{"compound": "monoclinic NiAuSn6Bi2", "space_group": "C2", "method": "DFT-PBE", "ΔE_f [eV atom⁻¹]": 0.01}
{"compound": "rhombohedral Ca2P", "space_group": "R-3m", "system": "(11-20) face, thickness t = 6.2 Å", "method": "DFT-PBE", "mean NN distance [Å]": 2.748, "slab thickness between the outermost nuclei [Å]": 4.301, "closest atom–atom distance [Å]": 2.707}
{"compound": "fluorite CdF2", "space_group": "Fm-3m", "system": "(110) surface, 7.7 Å film", "measured": "CdF2 (fluorite, Fm-3m): electron affinity = 4 eV (single crystal, photoemission yield)", "method": "HSE06@PBE", "electron affinity χ [eV]": 4.33}
{"compound": "monoclinic Al8C3SiGe2", "space_group": "Cm", "method": "PET-MAD-S 1.6 (machine-learned potential)", "V/N [Å³ per atom]": 16.0}